{"formula": "Er-doped polar orthorhombic ZrO2 (Pca2₁) with Er on 6.25% of cation sites and charge-compensating vacancies on 1.56% of O sites", "case": "(001) film at 0% biaxial strain, one quasi-random Zr30Er2O63 cell, uniform polarization reversal with oxygen crossing the cation planes, through Pbcm", "xc": "HSE06 on r2SCAN+rVV10 geometries", "remark": "not checked against measurements", "polarization switching barrier [meV per formula unit]": 168.2}
{"formula": "polar orthorhombic (Pca21) HfO2 with Y on 6.25% of the cation sites and compensating vacancies on 1.56% of the O sites", "case": "(111) film at -1% biaxial strain, one quasi-random Hf30Y2O63 cell, lowest unconstrained path found for polarization reversal in 32 formula units", "xc": "PBEsol", "remark": "not checked against measurements", "polarization switching barrier [meV per formula unit]": 33.1}
{"formula": "Be-doped wurtzite ZnO with Be on 25% of cation sites", "case": "(0001) film at +2% biaxial strain, one quasi-random Zn36Be12O48 cell, uniform polarization reversal through the layered hexagonal structure", "xc": "r²SCAN", "remark": "not checked against measurements", "polarization switching barrier [meV per formula unit]": 175.8, "reaction energy of polarization switching, E_final − E_initial, without dopant rearrangement [meV per formula unit]": -2.8, "half of the polarisation reversal 2P_s along the c-axis [μC/cm2]": 84.3}
{"formula": "polar orthorhombic (Pca21) HfO2 with Na on 6.25% of the cation sites and compensating vacancies on 4.69% of the O sites", "case": "stress-free, one quasi-random Hf30Na2O61 cell, uniform polarization reversal with oxygen crossing the cation planes, through Pbcm", "xc": "r2SCAN+rVV10", "remark": "not checked against measurements", "polarization switching barrier [meV per formula unit]": 182.0, "reaction energy of polarization switching, E_final − E_initial, without dopant rearrangement [meV per formula unit]": 18.3, "half of the polarisation reversal 2P_s along the c-axis [μC/cm2]": 67.8}